LAK on r²SCAN geometries gives an O atom (bonded to 2 Ga and 1 Zn; 3.47 Å from the defect) at an O vacancy (charge +2; the missing O was bonded to 1 Ga and 2 Zn; nearest metals Ga at 2.0 Å, Zn at 2.1 Å, Zn at 2.7 Å, Ga at 3.1 Å and Ga at 3.1 Å) in amorphous phase of InGaZnO4 (3 K/ps quench) (remark: such values missed their lab check; a learned potential made the glass; the structure isn't a minimum in HSE06; includes a lasting rearrangement of the glass) a ¹⁷O C_Q of 4.48 MHz.